HSE06 hybrid DFT run on monoclinic As2Se3, O_i center (remark: the guest may have taken a host atom's site) finished: nearest-neighbour O–As distance, charge state +2 = 1.80 Å